According to r²SCAN+rVV10, an I4/mmm ZrH$_{2}$(101)/P6$_{3}$/mmc BN(0001) stack has a minimum interfacial distance of 2.97 Å and an interface dipole barrier of 0.461 eV.
At the r²SCAN+rVV10 level, a Fm$\bar{3}$m LiF(100)/P4$_{1}$2$_{1}$2 SiO$_{2}$(100) stack shows a minimum interfacial distance of 1.64 Å.
At the r²SCAN+rVV10 level, a Fm$\bar{3}$m TiN(100)/Fm$\bar{3}$m SrS(100) stack, coincidence cell 2 shows a minimum interfacial distance of 2.74 Å and an interface dipole barrier of 0.318 eV.
According to r²SCAN+rVV10, Fm-3m Cu(110) on Fm-3m SrS(100), fit 2 has a minimum interfacial distance of 2.41 Å and an interface dipole barrier of 2.05 eV.
At the r²SCAN+rVV10 level, an I4$_{1}$md NbAs(001)/F$\bar{4}$3m ZnS(100) stack shows a minimum interfacial distance of 2.34 Å and an interface dipole barrier of -2.38 eV.
At the r²SCAN+rVV10 level, a Fm$\bar{3}$m InTe(100)/R$\bar{3}$c Al$_{2}$O$_{3}$(01$\bar{1}$2) stack shows a minimum interfacial distance of 2.36 Å and an interface dipole barrier of 0.179 eV.
At the r²SCAN+rVV10 level, a Pm$\bar{3}$m YZn(100)/Fm$\bar{3}$m LiCl(100) stack, coincidence cell 2 shows a minimum interfacial distance of 2.77 Å and an interface dipole barrier of 0.755 eV.
At the r²SCAN+rVV10 level, Cmcm HfGe2(010) on Fm-3m HgF2(110) shows a minimum interfacial distance of 2.11 Å and an interface dipole barrier of -1.71 eV.
According to r²SCAN+rVV10, a R$\bar{3}$c InF$_{3}$(0001)/C2/c ZnSiO$_{3}$(100) stack has a minimum interfacial distance of 2.00 Å.
At the r²SCAN+rVV10 level, a P4/mmm FePd(001)/Fm$\bar{3}$m MgO(100) stack shows a minimum interfacial distance of 2.53 Å and an interface dipole barrier of 1.35 eV.
According to r²SCAN+rVV10, a Fm$\bar{3}$m Au(100)/I$\bar{4}$ ZnGa$_{2}$Te$_{4}$(100) stack has a minimum interfacial distance of 2.54 Å and an interface dipole barrier of -0.0909 eV.
At the r²SCAN+rVV10 level, a R32 Ni$_{3}$S$_{2}$(10$\bar{1}$1)/P4$_{2}$/mnm ZnSb$_{2}$O$_{6}$(100) stack shows a minimum interfacial distance of 1.59 Å and an interface dipole barrier of -1.73 eV.
At the r²SCAN+rVV10 level, a Fm$\bar{3}$m Pt(111)/Cmcm Ca$_{3}$VN$_{3}$(010) stack shows a minimum interfacial distance of 2.10 Å and an interface dipole barrier of 3.47 eV.
At the r²SCAN+rVV10 level, a Fm$\bar{3}$m Ag(111)/Pca2$_{1}$ HfO$_{2}$(210) stack shows a minimum interfacial distance of 2.42 Å and an interface dipole barrier of 0.369 eV.
At the r²SCAN+rVV10 level, a Fm$\bar{3}$m Pt(110)/Pnma SrTa$_{2}$O$_{6}$(100) stack shows a minimum interfacial distance of 2.00 Å and an interface dipole barrier of 0.877 eV.
At the r²SCAN+rVV10 level, a P6$_{3}$/mmc Ta$_{2}$AlC(0001)/P6$_{3}$mc GaN(10$\bar{1}$0) stack shows a minimum interfacial distance of 2.07 Å and an interface dipole barrier of 0.723 eV.
According to r²SCAN+rVV10, a P6$_{3}$/mmc Ti(10$\bar{1}$0)/C2/m In$_{2}$Ge$_{2}$O$_{7}$(110) stack has a minimum interfacial distance of 1.84 Å and an interface dipole barrier of -0.783 eV.
At the r²SCAN+rVV10 level, a Pm$\bar{3}$m YbHg(100)/Pbcn Rh$_{2}$O$_{3}$(100) stack shows a minimum interfacial distance of 2.14 Å and an interface dipole barrier of -1.45 eV.
At the r²SCAN+rVV10 level, Fm-3m Cu(111) on Fm-3m Li3Sb(110), fit 2 shows a minimum interfacial distance of 2.44 Å and an interface dipole barrier of 1.21 eV.
At the r²SCAN+rVV10 level, a P6$_{3}$/mmc Ti$_{2}$AlC(0001)/P$\bar{3}$m1 MgO$_{2}$H$_{2}$(0001) stack shows a minimum interfacial distance of 1.84 Å and an interface dipole barrier of 2.68 eV.
According to r²SCAN+rVV10, Pmc21 AlGaN2(010) [wurtzite (10-10)] on F-43m SiC(111)B has a minimum interfacial distance of 1.63 Å.
At the r²SCAN+rVV10 level, an Im$\bar{3}$m Fe(110)/P6$_{3}$/mmc BN(0001) stack shows a minimum interfacial distance of 2.15 Å and an interface dipole barrier of 1.16 eV.
At the r²SCAN+rVV10 level, a Fm$\bar{3}$m Ag(111)/Pmc2$_{1}$ AlGaN$_{2}$(010) [wurtzite (10-10)] stack shows a minimum interfacial distance of 2.29 Å and an interface dipole barrier of -0.153 eV.
At the r²SCAN+rVV10 level, P4/nmm BiOCl(001) on P-43m Cu3TaS4(100) shows a minimum interfacial distance of 2.34 Å.
According to r²SCAN+rVV10, P4/mmm PdHg(101) on R-3c InF3(01-12), fit 3 has a minimum interfacial distance of 2.27 Å and an interface dipole barrier of -0.841 eV.
According to r²SCAN+rVV10, a Fm$\bar{3}$m Ag(111)/P6$_{3}$/mmc Na$_{3}$Sb(0001) stack has a minimum interfacial distance of 2.64 Å and an interface dipole barrier of 2.18 eV.
At the r²SCAN+rVV10 level, a Fm$\bar{3}$m NaF(100)/Fd$\bar{3}$m C(111) stack, coincidence cell 2 shows a minimum interfacial distance of 2.79 Å.
At the r²SCAN+rVV10 level, a P4$_{1}$2$_{1}$2 Ti$_{5}$Si$_{4}$(001)/Fm$\bar{3}$m CaO(100) stack shows a minimum interfacial distance of 1.99 Å and an interface dipole barrier of 2.10 eV.
At the r²SCAN+rVV10 level, a P6$_{4}$22 TaSi$_{2}$(0001)/P6$_{3}$mc AlN(11$\bar{2}$0) stack, coincidence cell 2 shows a minimum interfacial distance of 1.83 Å and an interface dipole barrier of 0.625 eV.
At the r²SCAN+rVV10 level, a Fm$\bar{3}$m Pd(100)/Pmc2$_{1}$ AlGaN$_{2}$(010) [wurtzite (10-10)] stack shows a minimum interfacial distance of 2.06 Å and an interface dipole barrier of 0.191 eV.
According to r²SCAN+rVV10, a Fm$\bar{3}$m Pt(110)/Pnma YScO$_{3}$(100) stack has a minimum interfacial distance of 2.01 Å and an interface dipole barrier of 1.10 eV.
According to r²SCAN+rVV10, a Fm$\bar{3}$m DyH$_{2}$(111)/P6$_{3}$mc BeO(11$\bar{2}$0) stack has a minimum interfacial distance of 1.46 Å and an interface dipole barrier of -0.239 eV.